DFT results

According to r2SCAN+U, CaO4Ti2 (#63) has a bulk modulus K of 176 GPa. According to r²SCAN, TmPdSn (Pnma) has a density of states at the Fermi energy of 0.39 per eV per atom. At the r2SCAN + spin-orbit coupling level, Ba2Ge4La2O13 (#15) shows a spin splitting of the valence band of 0.00 meV, a spin-splitting parameter α of the valence band of 0.00 eV Å, a conduction-electron spin splitting of 0.00 meV and a coefficient α of the linear-in-k spin splitting in the conduction band of 0.00 eV Å. According to r²SCAN, C2Hf3In2Ti (#156) has a V/N of 17.0 Å^3/atom.